| Compound | Method | Remark | Result |
|---|---|---|---|
| Cu3Au (111) contact to monolayer WS2 | r²SCAN+rVV10 with HSE06 band edges | this method failed a lab check: a barrier's change between two contacts, against spectra | electron barrier 0.645 eV; hole barrier 1.42 eV |
| cubic BeSe (100)/anti-Ruddlesden-Popper Ca4P2O (001) interface | r²SCAN+rVV10 with HSE06 band edges | - | valence offset (film less substrate) -0.160 eV; conduction offset (film less substrate) 1.14 eV |